Calculated properties

N vacancy with added OH near the interface of Al2O3 on GaN(0001), 1.5 Å into the GaN from interface 1, the Ga face, (0001), of GaN against Al2O3 | r2SCAN (remark: one site in one model; shallow levels aren't counted; the passivant doesn't stay bonded at the defect) | energetically favoured charge state with EF at the top of the GaN valence band 2 e | charge state with the lowest formation energy for EF at the CBM of GaN 0.00 e